DFT results

When a substitutional Os impurity at the Zr site in m-zirconia (charge +3, spin 1/2, about C1 symmetry, nucleus: Zr with 7 O at 2.04 to 2.30 Å, 3.48 Å from the atom with the most spin) is calculated with r²SCAN on HSE06 geometries (remark: hardly checked against measurements for such a metal; the isotropic part is numerically unsure by about 3 MHz; the isotropic part lacks core polarization; in a test radical the isotropic part was over 25% off the all-electron value), the isotropic component of the ⁹¹Zr hyperfine tensor is -11.9 MHz.